With PBEsol, we obtain for the (100) surface of GaAg2BaGe in #129 (9.1 Å thick) a work function of 3.6 eV.

Calculations on the (110) surface of Rh3Cu4 in I4/mmm (9.4 Å film) with r2SCAN yield a work function of 4.9 eV.

With mBEEF, we obtain for the (001) surface of Hf2MgS4 in #12 (16.4 Å thick) a work function of 5.3 eV.

Calculations on the (010) surface of Sc7Rh2Se2 in Imm2 (21.0 Å film) with HSE06 yield a work function of 3.6 eV.

Calculations on a (100) film of TaNb8 (about 10 Å thick, with V for the outermost Nb) with PBEsol yield a work function of 3.6 eV.

With r2SCAN, we obtain for the (11-20) surface of Ni2PtCoSi5 in #156 (7.5 Å thick) a work function of 4.9 eV.

Calculations on the (100) surface of BiZrY in #139 (6.4 Å thick) with PBEsol yield a work function of 3.5 eV.

With mBEEF, we obtain for the (001) surface of Ba2Ca3Ag2 in C2/m (8.8 Å film) a work function of 2.8 eV.

With PBEsol+SOC, we obtain for the (110) surface of Al2GaCo3 in #123 (4.0 Å thick) a work function of 4.7 eV.

Calculations on the (110) surface of GaZn3Sr3 in #2 (8.4 Å thick) with rev-vdW-DF2 yield a work function of 2.6 eV.

Calculations on the (11-20) surface of Cu5Ni in #164 (5.0 Å thick) with WC yield a work function of 4.4 eV.

With r2SCAN+SOC, we obtain for the (10-10) surface of Pd6Ge2Sb in P-62m (12.3 Å film) a work function of 4.6 eV.